{"compound": "Ti4Nb3Pt2", "system": "film with its surfaces parallel to the (10-10) planes, about 8 Å thick (on the ordered crystal's own axes), with Au for the outermost Pt", "method": "HSE12s", "remark": "doubtful: this k-mesh is coarse for a metal", "E_vac − E_F [eV]": 3.89}